{"compound": "Sb2OSeS", "space_group": "C2/m", "method": "r2SCAN+rVV10", "elastic stiffness C11 [GPa]": 46.3, "elastic stiffness C12 [GPa]": 10.1, "elastic stiffness C13 [GPa]": 11.2, "elastic stiffness C22 [GPa]": 113, "elastic stiffness C23 [GPa]": 21.6, "elastic stiffness C33 [GPa]": 55.6}
{"compound": "ordered Sr₀.₅Ca₁.₅Pd", "space_group": "C2/m, no. 12", "method": "r2SCAN+rVV10", "mean Bader charge on strontium atoms [e]": 1.15, "mean Bader charge on calcium atoms [e]": 0.83, "mean Bader charge on palladium atoms [e]": -1.82}
{"compound": "CrTi2Se6", "space_group": "C2/m", "method": "r2SCAN+rVV10", "zz component of the Cr electric-field-gradient tensor in its principal axis system [×10²¹ V/m²]": -2.71, "Cr quadrupolar asymmetry parameter ηQ": 0.89, "Cr NQCC (absolute value) [MHz]": 9.82, "highest zero-field quadrupole resonance frequency of the Cr nuclei [MHz]": 5.52, "zz component of the Ti electric-field-gradient tensor in its principal axis system [×10²¹ V/m²]": -2.63, "Ti quadrupolar asymmetry parameter ηQ": 0.08}
{"compound": "FeNiGe4", "space_group": "I4/mcm", "method": "r2SCAN", "mean Bader charge on iron atoms [e]": 0.10, "mean Bader charge on nickel atoms [e]": -0.15, "mean Bader charge on germanium atoms [e]": 0.01}
{"compound": "Mg₂Ru₅GeB₂", "space_group": "P4/mbm, no. 127", "method": "r2SCAN", "DOS at EF [per eV per atom]": 0.68}
{"compound": "Ag3Sn5P6", "space_group": "I-43m", "method": "r2SCAN", "computed energy gap [eV]": 0.79}
{"compound": "NaPaAs2", "space_group": "R-3m", "method": "r2SCAN+rVV10", "computed energy gap [eV]": 1.21}
{"compound": "HgIn₂PaBr₆", "space_group": "C2, no. 5", "method": "r2SCAN+rVV10", "magnitude of the spin contribution to the protactinium magnetic moment in the presence of SOC [μB]": 0.88, "total spin magnetic moment with spin-orbit coupling [μB per formula unit]": 0.93}
{"compound": "LaPdScS₃", "space_group": "P2₁/m, no. 11", "method": "r2SCAN", "elastic stiffness C46 [GPa]": 1.6}
{"compound": "BaMg₂P₂", "space_group": "Fddd, no. 70", "method": "r2SCAN+rVV10", "ΔHf [eV atom⁻¹]": -1.08}
{"compound": "Pd6PtCu2", "space_group": "P42/mnm", "method": "r2SCAN", "plasma frequency [eV]": 4.34, "Fermi velocity vF (rms) [×10⁵ m/s]": 3.28, "ρ0 × λ [×10⁻¹⁶ Ω m²]": 11.3, "minimum plasma frequency [eV]": 4.17, "maximum plasma frequency [eV]": 4.43, "ρ × λ (best axis) [×10⁻¹⁶ Ω m²]": 10.9}
{"compound": "C₃₈H₃₀Cl₂O₂P₂Ru", "space_group": "P1̄, no. 2", "method": "r2SCAN+rVV10 shifted to the HSE06 gap", "index of refraction at 589 nm for light polarized 33° from the c-axis": 1.82, "589 nm refractive index along an indicatrix axis inclined at 48° to b": 1.86, "principal refractive index at 589 nm (40° from a)": 1.97}